Q: What does DFT-HSE06 give for monoclinic lead tin oxide PbSn4O9 in C2, monoclinic?
A: The calculated bandgap is 3.70 eV.

Task: estimate the r²SCAN+rVV10 result for trigonal PS2 in P-3m1, trigonal.
Answer: cell volume per atom 18.0 Å^3/atom